## Al substituting for Ta in a stack of amorphous SiO2 sandwiched between TaN(001) electrodes, with 4.0 nm⁻² of excess O, 2.1 Å from the electrode's outer plane at interface 1, at a site bonded to 5 N + 1 O, 8.0×10¹³ per cm²
PBEsol results
remark: one site in one model; the defect moves or rebonds away from this site; includes another atom's leaving its site
Bader charge of the Al atom: 2.51 e

## surface formed when 6.3 F atoms per nm² are added to clean Ge(100) with p(2×2) dimer buckling, recoil ejection of F from the surface, kick along the outward normal to the F atom, which has 1 F-Ge bond to the surface and is outermost, 1.28 nm² cell at 0 K
r2SCAN molecular dynamics results
remark: this method missed its lab check on differences between elements' cohesive energies; from the kinematics of one elastic head-on hit from behind, so not a sputtering threshold
minimum He ion energy to give the threshold recoil: 8.85 eV
minimum Ne ion energy to give the threshold recoil: 5.09 eV
minimum Ar ion energy to give the threshold recoil: 5.83 eV
minimum Kr ion energy to give the threshold recoil: 8.45 eV
minimum Xe ion energy to give the threshold recoil: 11.5 eV
minimum electron energy to give the threshold recoil: 42.3 keV

## a bilayer of GaSe-type GaInSe2 (Se-In-Ga-Se from the bottom) on ZrSe2 sliding from AbC AbbA to AbC BccB stacking, sites lettered from the bottom, anions in capitals, strained to a common lattice
optB86b-vdW results
remark: not checked against measurements
lattice constant: 3.826 Å
change in the electrostatic potential step (vacuum above minus below): -51.7 mV
switchable 2D polarization (half the magnitude of the change in the vertical dipole per area): 0.229 pC/m

## SnO2 in the amorphous state, reaction Sn-O + CH3OH → Sn-OCH3 + H-O of one molecule with one Sn-O bond, lowest found in a search over such bonds
PBE0-D3(BJ) on r2SCAN+rVV10 geometries results
remark: barely checked against measurements; a learned potential made the glass; probably about 0.2 eV too low, to judge by coupled cluster on molecules; the search is unsure in glasses with a metal; the molecule may have easier ways to react; the attacked bond doesn't fully break
transition-state energy (relative to the free gas and the empty glass): 1.22 eV

## gas-phase ion-pair formation e⁻ + ZnMePh → ZnPh⁺ + CH3⁻ + e⁻
CCSD(T)//ωB97X-D3(BJ) results
remark: not checked against measurements
thermochemical threshold energy at 0 K: 10.28 eV

## self-standing CeO2(100) film of 6 cationic layers derived from the bulk Fm-3m fluorite structure, with 1 × (O added as a peroxide) on each face per 29 Å² cell
r2SCAN+rVV10 results
remark: not checked against measurements; the k-mesh can miss a band edge
ionisation energy (mean of both faces): 6.89 eV
electron affinity (mean of both faces): 5.64 eV
computed band gap (counting any surface states): 1.2 eV

## acidic Si–O hydrolysis (cluster: SiF3-OSi(OH)3, model for: SiO2, etchant: aq. H3O⁺), 1 further explicit water, etchant at 1 mol/L, associative path
PBE0-D3(BJ)/SMD//B3LYP-D4 results
remark: this method missed its lab check; with so few waters the separated reactants lie too high, so the etchant seems too reactive
Gibbs energy of the reactant complex relative to the separated reactants (25 °C): 25.4 kJ/mol
Gibbs energy of the first transition state relative to the separated reactants (Si-O forms, 25 °C): 62.4 kJ/mol
Gibbs energy of the first intermediate relative to the separated reactants (adduct, 25 °C): 59.4 kJ/mol
Gibbs energy of the second transition state relative to the separated reactants (2 H transfers, 25 °C): 106.5 kJ/mol
Gibbs energy of the second intermediate relative to the separated reactants (adduct, 25 °C): 78.2 kJ/mol
Gibbs energy of the third transition state relative to the separated reactants (Si-O breaks, 25 °C): 78.9 kJ/mol

## amorphous multicomponent oxide with In, Ga and Zn cations in a mole ratio of 2:1:2, O atom (neighbours Zn at 1.95 Å (which has 4 O), Zn at 2.00 Å (4 O), Zn at 2.05 Å (5 O), In at 2.34 Å (5 O); 2.66 Å from the defect) at an O vacancy holding one H (charge -1; as H on metal; the missing O was bonded to 1 In, 1 Ga and 1 Zn; nearest metals Ga at 1.8 Å, Zn at 1.9 Å, Zn at 2.5 Å, In at 2.7 Å and Ga at 3.6 Å)
LAK on r2SCAN geometries results
remark: such values missed their lab check; a learned potential made the glass; it may ionize in a larger cell; metals trap two of the electrons, and in HSE06 such forms are almost never as stable as charge +1
quadrupole coupling C_Q of ¹⁷O: -2.86 MHz
field-gradient asymmetry η: 0.61

## Si(100)-(2×1), with one H on each dimer atom, etch step (*Si)2(*SiH)SiH + H2O2(g) → (*Si)(*SiH)SiH(OH) + *Si(OH) (H2O2 breaking the Si-Si back bond; biaxially strained by +2%), 1.23 nm² cell
r2SCAN+rVV10 results
remark: not checked against measurements
reaction energy (from the separated reactants to the product): -4.34 eV

## ruthenium monosilicide (Pm-3m), interstitial Li atom (Li_i)
r²SCAN results
remark: not checked against measurements; it pushes an atom of Si off its site
solution energy (against bulk Li): 5.13 eV

## ScAl (Pm-3m), K diffusing by the vacancy mechanism, on Sc's site, paired with a vacancy of Sc, rich limits set by the pure elements or spontaneous vacancies, ignoring other compounds
r²SCAN results
remark: this method missed its lab check; the whole cell distorts, so it may depend on the cell's size; may not be converged with the cell's size; an upper bound; diffusion in real samples may be far faster
activation energy of diffusion with equilibrium vacancies (Sc-rich): 2.98 eV
activation energy of diffusion with equilibrium vacancies (Al-rich): 2.00 eV

## alpha-aluminum(III) oxide, Zn–C complex (Zn_Al–C_O), in its lowest form at each charge
HSE06 results
remark: the supercell may bias an open shell's anisotropy; not checked against measurements
change in formation energy at a hydrostatic volume change of -1.5% (charge -1, Fermi level at the valence band top): 261 meV
change in formation energy at a hydrostatic volume change of +1.5% (charge -1, Fermi level at the valence band top): -258 meV
change in formation energy at -2% biaxial strain in the (001) plane (charge -1, Fermi level at the valence band top): 437 meV
change in formation energy at +2% biaxial strain in the (001) plane (charge -1, Fermi level at the valence band top): -676 meV
change in formation energy at -1% strain under uniaxial stress along [100] in the most favourable orientation (charge -1, Fermi level at the valence band top): 45 meV
change in formation energy at +1% strain under uniaxial stress along [100] in the most favourable orientation (charge -1, Fermi level at the valence band top): -161 meV

## monoclinic hafnium(IV) oxide, Zr–Nb complex (Zr_Hf–Nb_Hf), charge -1, spin 1, about C1 symmetry, nucleus: Hf with 7 O at 2.04 to 2.26 Å, 3.41 Å from the atom with the most spin
r2SCAN on HSE06 geometries results
net spin on the atom (in its Voronoi cell): 0.012 electrons

## cyclo-C(CO)CHCHCHCH_ads at the Ir(100) surface
detailed balance with unit sticking on r2SCAN+rVV10//rev-vdW-DF2 results
remark: the same calculation in rev-vdW-DF2 missed its lab check on binding energies
log10 of the desorption rate constant in s⁻¹ (200 °C): -29.5
log10 of the desorption rate constant in s⁻¹ (300 °C): -21.1
log10 of the desorption rate constant in s⁻¹ (400 °C): -15.2

## (101) face of alpha-cristobalite SiO2 carrying 4.9 hydroxyls per square nanometre as single silanols, W atom (bonded to 5 Cl, and to O of the surface) of intact adsorbed WCl5, coverage 0.61 per nm²
HSE06 ΔSCF on r2SCAN+rVV10 geometries results
remark: not checked against measurements; about the mean of a spin-split line; less sure for a transition metal in a compound
core-level W 4f7/2 binding-energy shift (relative to W bonded to 6 F in gaseous WF6): -5.11 eV

## BCl(OH)2 + H2O → B(OH)3 + HCl (gas-phase protonolysis)
r2SCAN-D4//ωB97X-D3(BJ) results
remark: the same calculation in ωB97M-V missed its lab check on activation energies
activation enthalpy at 298 K (from separated reactants, singlet path): 35.3 kJ/mol